At the HSE06@PBE level, ordered Ba0.5Sr0.5O2(100) surface in Pmn21 (thickness t = 10.1 Å) shows an E_vac − E_CBM of 0.76 eV.
According to DFT (PBEsol), the (010) surface of SnSi3 in Fmm2 (19.3 Å film, hydrogen-capped) has an E_vac − E_CBM of 3.94 eV.
At the DFT (PBE) level, ordered NiGe0.5Si0.5 in Pmn21 shows an a of 3.408 angstrom, a lattice constant b of 5.320 angstrom, a c-axis length of 5.726 angstrom, a ρ_calc of 6.978 g/cm³, an average nearest-neighbor distance of 2.322 angstrom and a shortest interatomic distance of 2.279 angstrom.
According to PW91, MoP in P3m1 has an electronic DOS in a window of about ±0.4 eV centered on the Fermi energy of 0.405 states/eV per atom.